InCrTeO6 [P-31c, #163] by r2SCAN+U => compression modulus 176 GPa
Sm4Re3Al5 [C2221, #20] by DFT (PBEsol) => compression modulus 108 GPa